DFT results

crystal; case; method; remark; result
(0001) surface of fluorinated α-Al2O3, 10.2 F atoms/nm²; ligand transfer F* + Al(C2H5)3 → C2H5* + AlF(C2H5)2, which hands C2H5 to a top Al atom (originally bonded to 2 O and 2 F), 1.37 nm² cell; RPBE//r2SCAN+rVV10; "r2SCAN+rVV10 missed its lab check on barriers; a higher saddle may lie on the way; a more strongly bound state lies off this path; the starting site has a lower form"; overall activation energy with desorption included, taken as the largest climb from any state to a later one 0.30 eV
outward diffusion of N at the Si/Ti-terminated Ti5Si3(0001) surface; 2.1 N atoms/nm², from its most stable site up to 2.15 Å deep to that on the surface; rev-vdW-DF2; not checked against measurements; "overall classical barrier height (ZPE excluded) 2.20 eV; ΔE_ZPE (transition state minus initial state) -0.03 eV; attempt frequency at 300 °C 8.4e+12 s⁻¹"